Computed values

Compound & System & Theory & Remark & Result \\
\hline
hcp Ru (10-11)[1-210] symmetric tilt grain boundary containing Ti & area per solute atom of 0.66 nm² & DFT (PBEsol) & only its sign in r2SCAN was checked against measurements & Rice-Wang change in work of separation per solute atom, solute at its most stable site on either fracture surface (negative if embrittling) -0.25 eV \\
O at the Σ17(410)[001] STGB in fcc Cu & area per solute atom of 0.79 nm² & DFT (r2SCAN) & only its sign was checked against measurements & change in Griffith work of interfacial separation per solute atom (Rice-Wang, negative if embrittling), solute kept at the site where cleavage finds it -0.91 eV; ΔW$_{sep}$ (solute at its as-cleaved surface site) -0.18 J m-2 \\
N at the Σ11 (332)[1-10] STGB in bcc Mo & area per solute atom of 0.93 nm² & DFT (PBEsol) & only its sign in r2SCAN was checked against measurements & change in Griffith work of interfacial separation per solute atom (Rice-Wang, negative if embrittling), solute kept at the site where cleavage finds it 0.25 eV \\